Simulation summary

tetragonal (P42/nmc) Hf<sub>0.5</sub>Zr<sub>0.5</sub>O<sub>2</sub> doped with Ca on 3.12% of the cation sites, with compensating vacancies on 1.56% and uncompensated vacancies on 1.56% of the O sites, stress-free, one quasi-random Zr16Hf15CaO62 cell; r2SCAN (remark: not checked against measurements); average high-frequency dielectric constant ε<sub>∞</sub> 5.04
a-HfO<sub>2</sub> carrying 6.7 OH nm⁻², 6.7 nm⁻² of which were then replaced by F, recoil ejection of HfF from the surface, kick along the outward normal to the group HfF as a whole, which has 2 Hf-O and 3 Hf-F bonds to the surface and whose Hf lies 1.90 Å below the highest atom, 1.19 nm² cell at 0 K, one trajectory after a recoil of 16.91 eV, the departing fragment being the kicked atoms with any ligands that hung on them, less any that have broken away; r²SCAN molecular dynamics (remark: a learned potential made the glass); peak restoring force F<sub>max</sub> on the ejecting fragment 8.88 eV/Å; Δz of the departing fragment at the maximum restoring force 1.43 Å
W-doped cubic SrTiO<sub>3</sub> (Pm-3m) with 3.7% of the Ti sites substituted (6.2×10²⁰ cm⁻³), periodic array of neutral dopants, at the undoped r2SCAN lattice, no spin-orbit coupling; LAK on r²SCAN geometries (remark: not checked against measurements; the mass is rough, as the band is strongly mixed); doped-to-undoped band velocity ratio at the Fermi surface, corrected for supercell band folding 1.03
alpha-gallium mononitride, iron substitutional on gallium next to beryllium at an interstitial site (Fe<sub>Ga</sub>–Be<sub>i</sub>), charge +1, spin 2, about Cs symmetry, nucleus: Ga with 4 N at 1.92 to 1.96 Å, 3.23 Å from the atom with the most spin; HSE06; C<sub>Q</sub>(⁶⁹Ga) 5.19 MHz; asymmetry of the EFG tensor 0.83; spin density integrated over the atom's Voronoi cell 0.009 electrons; site-projected net spin of s character (PAW sphere) 0.003 electrons; integrated p spin density inside the atomic PAW sphere 0.004 electrons; d-orbital spin population in the atom's PAW sphere 0.003 electrons
B1 magnesium monoxide, nitrogen substitutional on oxygen next to hydrogen at an interstitial site (N<sub>O</sub>–H<sub>i</sub>), charge -1, spin 1/2, about Cs symmetry, nucleus: O with 1 H at 1.92 Å and 6 Mg at 2.04 to 2.25 Å, 1.92 Å from the atom with the most spin; r²SCAN on HSE06 geometries (remark: this charge is never the stable one; in a test radical the isotropic part was over 25% off the all-electron value); Fermi contact hyperfine coupling a<sub>iso</sub> of ¹⁷O -93.0 MHz; A<sub>dip</sub>(¹⁷O) (A∥ = A<sub>iso</sub> + 2A_dip) -19.5 MHz
MnCl2(10-14), reaction Mn* + 2 Cl* + 2 C2H6(g) → Mn vacancy + Mn(C2H5)2(g) + 2 HCl(g) at a top Mn atom (originally bonded to 5 Cl), 1.58 nm² cell; HSE06-D3(BJ)//r²SCAN+rVV10 (remark: r2SCAN+rVV10 missed its lab check on which materials etch); overall reaction energy per removed atom 7.65 eV
HNMe2 adsorbed on α-cristobalite SiO2(101) with 4.9 Cl per nm², coverage 0.61 per nm², intact; r²SCAN+rVV10; closest nonbonded contact between adsorbate H and surface Cl 2.85 Å
monoclinic zirconium(IV) oxide, mercury substitutional on zirconium (HgZr), charge -1, spin 1/2, about C1 symmetry, nucleus: Hg with 6 O at 2.12 to 2.43 Å, part of the defect, 2.2 Å from the atom with the most spin; HSE06 (remark: this charge is never the stable one); spin density integrated over the atom's Voronoi cell 0.191 electrons; site-projected net spin of s character (PAW sphere) -0.027 electrons; integrated p spin density inside the atomic PAW sphere -0.014 electrons; d-orbital spin population in the atom's PAW sphere 0.215 electrons
non-crystalline In–Ga–Zn oxide with [In]:[Ga]:[Zn] = 3:2:1, O atom (bonded to 3 In at 2.04 to 2.10 Å), defect-free, quenched sample 3; HSE06 on r²SCAN geometries (remark: such values missed their lab check; a learned potential made the glass); nuclear quadrupole coupling constant C_Q of ¹⁷O 5.81 MHz
β-trisilicon tetranitride, rhenium substitutional on silicon (ReSi), charge +1, spin 1, about Cs symmetry; DD-PBE0 on HSE06 geometries; N↑ − N↓ summed over all N atoms 0.54 electrons; N↑ − N↓ summed over all Re atoms 1.34 electrons; N↑ − N↓ summed over all Si atoms 0.11 electrons
α-Al2O3 (space group R-3c), Re on Al's site, net spin 0 μB at charge +4 and 1 μB at charge +3; DD-r²SCAN (remark: an unsure charge correction; such values missed their lab check); relaxation energy in charge state +4, from the equilibrium geometry of charge state +3 1.20 eV; Huang–Rhys factor S for relaxation in charge state +4 from the geometry of charge state +3 16; effective phonon frequency ħΩ for charge state +4 in the +4/+3 configuration coordinate diagram 68 meV; relaxation energy in charge state +3, from the equilibrium geometry of charge state +4 1.22 eV; Huang–Rhys factor S for relaxation in charge state +3 from the geometry of charge state +4 16; effective phonon frequency ħΩ for charge state +3 in the +4/+3 configuration coordinate diagram 67 meV
non-crystalline In–Ga–Zn oxide with [In]:[Ga]:[Zn] = 1:2:1, O atom (bonded to 1 In and 2 Ga; 3.59 Å from the defect) at an O vacancy (charge 0; the missing O was bonded to 1 In, 1 Ga and 1 Zn; nearest metals Ga at 1.7 Å, Zn at 1.7 Å, In at 2.9 Å, Ga at 3.1 Å and Ga at 3.2 Å); r2SCAN (remark: such values missed their lab check; a learned potential made the glass; includes a lasting rearrangement of the glass); nuclear quadrupole coupling constant C_Q of ¹⁷O 4.68 MHz; asymmetry η<sub>Q</sub> of the quadrupole coupling tensor 0.06